First-principles data

Cs2Te3 (#36) by at 0 K, r2SCAN => maximum r_ij^S 55.69 pm/V, clamped (n³r)_max 1174.5 pm/V, maximum ratio of clamped n³r to the dielectric constant in the field direction 111.02 pm/V
W3O6(BO3)2 (#8) by at 0 K, r2SCAN => maximum r_ij^S 22.71 pm/V, maximum n³r (clamped) 164.3 pm/V, n³r^S/ε in the optimum orientation (ε ∥ applied field) 15.94 pm/V